Computed values

Within DFT (r2SCAN), Mn3PdP2 (Pmc21) (remark: metallic, and in good metals electrons carry most of the heat) is found to have a bulk-to-shear modulus ratio of 1.92, a speed of sound (longitudinal) of 4.99 km/s, a transverse sound velocity of 2.77 km/s, an average speed of sound of 3.08 km/s, a characteristic Debye temperature Θ of 379 K and a lower limit of lattice thermal conductivity of 1.0 W/m-K.
Ba2ErSbO6 (Fm-3m) was studied in hybrid DFT (HSE06) (remark: 4f levels left out), where its computed band gap equals 5.57 eV.
Within DFT (r2SCAN), CaYMgAl (P4mm) is found to have a free-carrier plasma energy without interband screening of 3.25 eV, a lowest plasmon frequency of 11.76 eV, a plasmonic figure of merit −ε′/ε″ at 633 nm of 0.28, a total solar absorptance of an opaque surface of 40 %, a visible light transmission (VLT) through a 10 nm film of 29 % and an energy width ΔE of the hyperbolic window of 0.00 eV.
Within DFT (r2SCAN), Sc₃Ru₃GeP₂ (P6̄2m) is found to have an ε_2^inter(3 eV) of 20 and an ε_2^inter(5 eV) of 8.5.
Within DFT (r2SCAN), intermetallic Zr₂AuGa₃ (Cm) is found to have a density of states at the Fermi level with spin-orbit coupling of 0.39 per eV per atom.
Within DFT (r2SCAN), intermetallic V₅MoFe₂ (I4/mmm) is found to have an average volume per atom of 13.1 A^3/atom.
Rb2MgCdBi2 (P-4m2) was studied in r2SCAN+rVV10, where its average volume per atom equals 35.2 A^3/atom.
Within r2SCAN shifted to the HSE06 gap, RbHP₂O₆ (C2/c) is found to have an optical absorption edge at 1 μm⁻¹ (direct transitions only) of 7.94 eV, a computed energy difference ΔE (absorption onset minus band gap) of 0.70 eV, an optical absorption edge at 10 μm⁻¹ (direct transitions only) of 9.21 eV, an α at 589 nm (direct transitions only) of 0.00 per μm and a photovoltaic efficiency limit of a 0.5 μm film from direct optical transitions of 0.0 %.
Within DFT (r2SCAN), ZrIrP (Pnma) (remark: metallic, and in good metals electrons carry most of the heat) is found to have a bulk-to-shear modulus ratio of 2.12, a speed of sound (longitudinal) of 5.78 km/s, a transverse sound velocity of 3.11 km/s, an average speed of sound of 3.47 km/s, a characteristic Debye temperature Θ of 416 K and a lower limit of lattice thermal conductivity of 1.1 W/m-K.
Within DFT (r2SCAN), Fe2TaGa (Fm-3m) is found to have a reflectivity (450 nm) of 45 %, a reflectivity (550 nm) of 47 %, a reflectivity (633 nm) of 48 % and a reflectivity (650 nm) of 48 %.
Within DFT (r2SCAN), scandium zirconium antimonide (ScZrSb) (I4/mmm) is found to have a formation enthalpy of -0.84 eV/atom.
Within DFT (r2SCAN), intermetallic NiPd₃Al₄ (P4/mmm) is found to have a free-carrier plasma energy without interband screening of 7.49 eV, a smallest principal value of unscreened ħω_p of 7.03 eV, a lowest plasmon frequency of 18.24 eV, a plasmonic figure of merit −ε′/ε″ at 633 nm of 1.2, a total solar absorptance of an opaque surface of 30 % and a visible light transmission (VLT) through a 10 nm film of 61 %.